Compound & Symmetry & Case & Method & Average distance from each atom to its closest neighbor [angstrom] & Height difference between the highest and lowest nuclei in the film [angstrom] & Shortest nearest-neighbor distance [angstrom] \\
\hline
Sc2SbTe & No. 160 & (11-20) surface plane, 8.1 Å thick layer & r2SCAN & 2.811 & 6.668 & 2.720 \\